Simulation summary

Calculations on the reaction OH* + H* → O* + H2(g) (elimination from an adsorbed fragment; the group's H leaves with the other site's H) at two neighbouring top atoms (Ga-OH and Ga-H) on otherwise H-covered GaN(0001) (H on three top atoms in four, 1.05 nm² cell) with HSE06-D3(BJ)//r2SCAN+rVV10 (remark: not checked against measurements; the surface rearranged as it relaxed) yield an Ea of 1.55 eV and an Eb,rev referenced to the adsorbed products of 0.28 eV.
With LAK on r2SCAN geometries, we obtain for an O atom (neighbours Zn at 2.06 Å (which has 3 O), In at 2.13 Å (5 O), In at 2.15 Å (6 O), In at 2.19 Å (5 O); 3.25 Å from the defect) at interstitial H (charge -1; as H on metal; nearest metals Zn at 1.6 Å, Zn at 1.7 Å, In at 3.3 Å, Zn at 3.4 Å and Zn at 3.4 Å) in InGaZnO4 (amorphous, low density, 5.24 g/cm³) (remark: such values missed their lab check; a learned potential made the glass; usually not the lowest form at this charge) a ¹⁷O quadrupolar coupling constant C_Q of 2.61 MHz and an asymmetry ηQ of the quadrupole coupling tensor of 0.75.
With HSE06-D3(BJ)//r2SCAN+rVV10, we obtain for the reaction Ti(HCOO)* + HCOOH(g) → Ti(HCOO)2* + H* (on O) at a top Ti atom (originally bonded to 5 O) on adsorbate-free rutile-type TiO2(110) (lateral cell area of 1.15 nm²) (remark: not checked against measurements; a state may be metastable; sensitive to the slab's thickness) a reaction energy of the ligand uptake step of -0.64 eV.
With r2SCAN, we obtain for an interstitial O2 molecule in amorphous In-Ga-Zn oxide (In:Ga:Zn = 4:2:3) (at a site beside a void where it rests at charge -1 as a superoxide ion, with O bonded to Zn at 2.10 Å, Zn at 2.17 Å, and O bonded to Zn at 2.05 Å, Zn at 2.48 Å, Fermi level at the conduction band minimum, against O2 gas) (remark: a learned potential made the glass; not checked against measurements, and a related check on crystals missed; without dispersion; one site in one model; includes a lasting rearrangement of the glass) a formation energy at charge -1 of 0.42 eV.